Calculated properties

formula	space group	functional	result
Zn2Si	Fm-3m	r2SCAN+D3(BJ)	V/N 16.2 Å³/atom
Hg3Bi2I2	P-1	r2SCAN+D4	DOS within ~0.2 eV of EF 0.054 states/eV per atom